zinc-blende indium phosphide (space group No. 216), vacancy–C complex (VP–CP), charge +2, Cs symmetry, local vibrational mode: the 2nd highest of 3 by DFT (r2SCAN) => mode kinetic energy fraction on the defect C 0.95, fractional contribution to the mode's kinetic energy from the larger contributor of 2 indium atoms 2.23 Å from the defect's carbon 0.02, kinetic energy distribution (KED) fraction for the more weakly contributing of 2 In atoms located 2.23 Å from the defect C 0.02, angle between ⟨110⟩ and the displacement of the defect C atom 0 deg
hexagonal La2O3 (space group P-3m1), Al on La's site next to a vacancy of O, charge -1, at a 4-fold site of O, C1 but nearly Cs symmetry, local vibrational mode: the 2nd highest of 2, mainly a stretch of O-Al by DFT (r2SCAN) (remark: may lie within the host's longitudinal optical band) => fractional contribution to the mode's kinetic energy from the larger contributor of 2 oxygen atoms 1.85 Å from the defect's aluminum 0.40, kinetic energy distribution (KED) fraction for the more weakly contributing of 2 O atoms located 1.85 Å from the defect Al 0.19, modal KE fraction (O neighbour, 1.84 Å from defect Al) 0.18, mode kinetic energy fraction on the defect Al 0.10
ferroelectric orthorhombic hafnium oxide, O–O complex (O_i–O_i), charge -4, at a 3-fold site of O, C1 symmetry, local vibrational mode: the only one found about its light atoms by DFT (r2SCAN) (remark: may lie within the host's longitudinal optical band) => fraction of the mode's kinetic energy on one O atom 2.31 Å from the defect O atom 0.03
α-gallium nitride, N–Sc complex (N_i–Sc_Ga), charge -1, C1 symmetry, local vibrational mode: the 4th highest of 5, in a phonon gap by DFT (r2SCAN) (remark: the structure may be metastable in r2SCAN) => mode kinetic energy fraction on the defect N 0.35, kinetic energy distribution (KED) fraction for one scandium atom 1.98 Å from the defect's nitrogen 0.17, fraction of the mode's kinetic energy on one N atom 1.45 Å from the defect N atom 0.12, kinetic energy distribution (KED) fraction for one gallium atom 1.80 Å from the defect's nitrogen 0.11, kinetic energy distribution (KED) fraction for one gallium atom in the vicinity of the defect 0.07, angle between the c axis and the displacement of the defect N atom 34 deg
2H-tungsten diselenide (space group No. 194), vacancy–O complex (VW–OSe), 2H polytype, at the measured lattice, charge -3, Cs symmetry, local vibrational mode: the 4th highest of 4, mostly of atoms other than the defect's O, in a phonon gap by DFT (r2SCAN) => higher of the kinetic energy distribution (KED) fractions for the 2 tungsten atoms 1.95 Å from the defect's oxygen 0.24, fraction of the mode's kinetic energy on a W atom 1.95 Å from the defect's O atom (smaller fraction of 2 such atoms) 0.22, fraction of the mode's kinetic energy on a nearby Se atom (larger contribution of 2 such atoms) 0.10, mode kinetic energy fraction on the smaller contributor of 2 nearby Se atoms 0.08
diamond (carbon), O–Al complex (OC–AlC), charge -2, C1 symmetry, local vibrational mode: the only one, mainly a stretch of C-O by DFT (r2SCAN) => kinetic energy distribution (KED) fraction for one carbon atom 1.28 Å from the defect's oxygen 0.48, mode kinetic energy fraction on the defect O 0.47, angle between ⟨111⟩ and the displacement of the defect O atom 7 deg
zinc-blende aluminum arsenide (space group No. 216), H–H complex (H_i–H_i), charge 0, nearly D2d symmetry, local vibrational mode: the highest of 3, mainly a stretch of H-H by DFT (r2SCAN) => kinetic energy distribution (KED) fraction for one of the two H atoms in the defect 0.50, fraction of the mode's kinetic energy on the other of the two defect H atoms 0.50, angular deviation from ⟨100⟩ of the motion of the other atom of the defect's hydrogen pair 3 deg
zincite (zinc oxide), N–In complex (NO–InZn), charge 0, C3v symmetry, local vibrational mode: the highest of 2, mainly a stretch of In-N by DFT (r2SCAN) => mode kinetic energy fraction on the defect N 0.87, modal KE fraction (In neighbour, 2.05 Å from defect N) 0.05, angle between the c axis and the displacement of the defect N atom 2 deg